Calculated properties

Q: What does RPBE//rev-vdW-DF2 give for the reaction CH3C(C)O* + O* → CH2C(C)O* + OH* on Mo(321)?
A: The ΔE‡ from the separately adsorbed reactants is 1.42 eV.